With r2SCAN, we obtain for Pb₂AlBiO₆ [Fm3̄m, #225] (under 8 GPa pressure) a volume of 12.2 Å³/atom.
Calculations on FeCoPd [P3m1, #156] with EAM (force field) yield a volume of 12.7 Å³/atom.
With LDA, we obtain for GaAlNP [P3m1] a volume of 15.2 Å³/atom.
Calculations on CdZn₃SeTe₃ [P3m1, #156] with MACE-MPA-0 (machine-learned potential) yield a volume of 30.0 Å³/atom.